GGA-PBEsol predicts that RuNbTa$_{2}$ (No. 225) has a density of electronic states g(E) within roughly 0.2 eV on either side of the Fermi level of 0.612 states/eV per atom, a Fermi-surface average of v$_{F}$ of 5.083 10⁵ m/s, an orientationally averaged unscreened plasma frequency of 5.899 eV and a direction-averaged ρλ of 9.266 10⁻¹⁶ Ω m².

AM05 predicts that CoMg$_{4}$ (No. 87) has a density of electronic states g(E) within roughly 0.2 eV on either side of the Fermi level of 0.425 states/eV per atom.

HSE gives C49 hafnium digermanide (ε_[001] = -2%, uniaxial) a density of electronic states g(E) within roughly 0.2 eV on either side of the Fermi level of 0.240 states/eV per atom, a strain energy of 4.369 meV/atom and a uniaxial stress (tension positive) of -4.228 GPa.

PBEsol+SOC predicts that NiLa$_{2}$As$_{2}$ (No. 139) has a density of electronic states g(E) within roughly 0.2 eV on either side of the Fermi level of 0.331 states/eV per atom.

PBEsol+SOC predicts that MoZrSe$_{4}$ (No. 187) (using the TiMoSe$_{4}$ cell parameters) has a density of electronic states g(E) within roughly 0.2 eV on either side of the Fermi level of 0.253 states/eV per atom.

DFT-LDA predicts that GaPtLi (No. 194) has a density of electronic states g(E) within roughly 0.2 eV on either side of the Fermi level of 0.314 states/eV per atom.

HSE gives Mo$_{2}$TiSi$_{2}$C$_{5}$ (No. 156) a density of electronic states g(E) within roughly 0.2 eV on either side of the Fermi level of 0.272 states/eV per atom.

DFT-LDA predicts that PbZnCu$_{2}$S$_{4}$ (No. 121) has a density of electronic states g(E) within roughly 0.2 eV on either side of the Fermi level of 0.289 states/eV per atom.

DFT-LDA gives Mg4PdAl (I422) a density of electronic states g(E) within roughly 0.2 eV on either side of the Fermi level of 0.322 states/eV per atom.

DFT-LDA gives NiIrFe (No. 107) a density of electronic states g(E) within roughly 0.2 eV on either side of the Fermi level of 1.298 states/eV per atom, a Fermi-surface average of v$_{F}$ of 3.096 10⁵ m/s, a spin polarisation in the vicinity of the Fermi level of 6.83 % and a largest atomic spin magnetic moment of 2.169 μ_B.

GGA-PBEsol predicts that GaNi$_{2}$Cu$_{2}$Zr (No. 44) ((001) in-plane biaxial strain of +0.5%) has a density of electronic states g(E) within roughly 0.2 eV on either side of the Fermi level of 0.705 states/eV per atom, a strain energy of 0.382 meV/atom and a mean biaxial stress (tension positive) of 0.959 GPa.

vdW-DF3-opt1 predicts that AlNi$_{2}$Ta (No. 225) has a density of electronic states g(E) within roughly 0.2 eV on either side of the Fermi level of 0.579 states/eV per atom and a Fermi-surface average of v$_{F}$ of 3.563 10⁵ m/s.

r2SCAN+D3(BJ) gives diamond cubic tin ((001) in-plane biaxial strain of +4.5%) a density of electronic states g(E) within roughly 0.2 eV on either side of the Fermi level of 0.065 states/eV per atom, a strain energy of 27.06 meV/atom and a mean biaxial stress (tension positive) of 2.622 GPa.

AM05 predicts that Hg$_{2}$La$_{3}$ (No. 139) has a density of electronic states g(E) within roughly 0.2 eV on either side of the Fermi level of 1.219 states/eV per atom.

HISS predicts that Ga$_{2}$NP (No. 160) (ε_[1$\bar{1}$00] = +2%, uniaxial) has a density of electronic states g(E) within roughly 0.2 eV on either side of the Fermi level of 0.015 states/eV per atom.

optB88-vdW gives LaAuGa6 (P4/mmm) (at 5 GPa) a density of electronic states g(E) within roughly 0.2 eV on either side of the Fermi level of 0.276 states/eV per atom.

DFT-LDA gives Pt (platinum) a density of electronic states g(E) within roughly 0.2 eV on either side of the Fermi level of 1.721 states/eV per atom and a Fermi-surface average of v$_{F}$ of 4.475 10⁵ m/s.

HISS gives Lu$_{2}$AsBi (No. 166) a density of electronic states g(E) within roughly 0.2 eV on either side of the Fermi level of 0.096 states/eV per atom.

SOGGA gives In$_{2}$S (indium(I) sulfide) (No. 166) a density of electronic states g(E) within roughly 0.2 eV on either side of the Fermi level of 0.340 states/eV per atom.

DFT-LDA gives Pt$_{2}$CoSi$_{6}$ (No. 164) a density of electronic states g(E) within roughly 0.2 eV on either side of the Fermi level of 0.183 states/eV per atom.

r2SCAN+SOC predicts that Mo$_{5}$VGe$_{2}$ (No. 115) (using the TiMo$_{5}$Ge$_{2}$ cell parameters) has a density of electronic states g(E) within roughly 0.2 eV on either side of the Fermi level of 0.527 states/eV per atom.

r²SCAN gives LaIr2B2N (I4/mmm) (-0.8% uniaxial strain along [001]) a density of electronic states g(E) within roughly 0.2 eV on either side of the Fermi level of 0.152 states/eV per atom, a strain energy of 0.585 meV/atom and a uniaxial stress (tension positive) of -1.771 GPa.

HSE predicts that RhTi$_{2}$ (No. 139) ((001) in-plane biaxial strain of -2.4%) (remark: doubtful: the average over energy may be far from the value at the Fermi level itself, and can even change the other way) has a density of electronic states g(E) within roughly 0.2 eV on either side of the Fermi level of 0.337 states/eV per atom.

r²SCAN gives Ta$_{4}$CSb$_{2}$P (No. 164) a density of electronic states g(E) within roughly 0.2 eV on either side of the Fermi level of 0.453 states/eV per atom.

DFT-LDA gives ZrGe (zirconium monogermanide) (No. 63) a density of electronic states g(E) within roughly 0.2 eV on either side of the Fermi level of 0.319 states/eV per atom, a Fermi-surface average of v$_{F}$ of 4.120 10⁵ m/s and a relative energy vs. the Fm$\bar{3}$m polymorph of -78.70 meV/atom.

GGA-PBEsol gives TiFeO3 (Amm2) a density of electronic states g(E) within roughly 0.2 eV on either side of the Fermi level of 0.330 states/eV per atom, a spin polarisation in the vicinity of the Fermi level of -96.72 %, a G$_{VRH}$ of 48.80 GPa, a Hill-averaged Young's modulus of 133.6 GPa, a largest atomic spin magnetic moment of 3.338 μ_B and a ν$_{H}$ of 0.369. When TiFeO3 (R-3) is measured, the ordered moment is 4 μB (for Fe, approximate, neutron diffraction).

GGA-PBEsol predicts that ScRuGa (Cmcm) has a density of electronic states g(E) within roughly 0.2 eV on either side of the Fermi level of 0.358 states/eV per atom, a G$_{VRH}$ of 54.66 GPa, a Hill-averaged Young's modulus of 138.2 GPa, an orientationally averaged unscreened plasma frequency of 2.187 eV, a direction-averaged ρλ of 38.75 10⁻¹⁶ Ω m² and a ν$_{H}$ of 0.264.

r2SCAN+rVV10 predicts that delta′-niobium nitride (ε_[0001] = -0.8%, uniaxial) has a density of electronic states g(E) within roughly 0.2 eV on either side of the Fermi level of 0.183 states/eV per atom, a Fermi-surface average of v$_{F}$ of 4.701 10⁵ m/s, a strain energy of 1.419 meV/atom and a uniaxial stress (tension positive) of -4.958 GPa.

DFT-LDA predicts that Sn$_{3}$CuBa (No. 107) ((100) in-plane biaxial strain of +1%) has a density of electronic states g(E) within roughly 0.2 eV on either side of the Fermi level of 0.286 states/eV per atom.

LDA+SOC gives Pd$_{2}$BaSb (No. 166) a density of electronic states g(E) within roughly 0.2 eV on either side of the Fermi level of 0.541 states/eV per atom and a Fermi-surface average of v$_{F}$ of 5.041 10⁵ m/s.

HSE03 gives Al$_{2}$MoW$_{3}$C$_{2}$ (No. 156) a density of electronic states g(E) within roughly 0.2 eV on either side of the Fermi level of 0.460 states/eV per atom.

r2SCAN+D3(BJ)-ATM gives MnP-type platinum monogermanide (No. 62) ((001) in-plane biaxial strain of -3%) a density of electronic states g(E) within roughly 0.2 eV on either side of the Fermi level of 0.276 states/eV per atom, a strain energy of 23.70 meV/atom and a mean biaxial stress (tension positive) of -7.647 GPa.